Ca2NdTaO6 (P21) was studied in DD-RSH-CAM (remark: 4f levels left out), where its theoretical excess of the least direct gap over the band gap by DD-RSH-CAM equals 0.02 eV.
Within an optimally tuned hybrid (PBE-based), BaGa₂GeSe₆ (P1) is found to have a tuned share of exact exchange at short range of 33.1 % and a spread of the Wannier function that it's tuned on of 2.60 Å².
Zr4CuGe (I422) was studied in DFT (PBEsol), where its logarithmic mean energy of the phonons that couple equals 14.4 meV, its London penetration depth without defects equals 82 nm, its coherence length without defects equals 53 nm, its spread of the superconducting gap over the Fermi surface equals 38 % and its product of λ and the phonons' mean square energy equals 182 meV².
Sr3AsP (Pnma) was studied in G0W0 from r²SCAN (with r²SCAN's spin-orbit coupling added), where its theoretical least direct gap by G0W0 with spin-orbit coupling equals 1.77 eV and its theoretical excess of the least direct gap over the band gap by G0W0 with spin-orbit coupling equals 0.00 eV.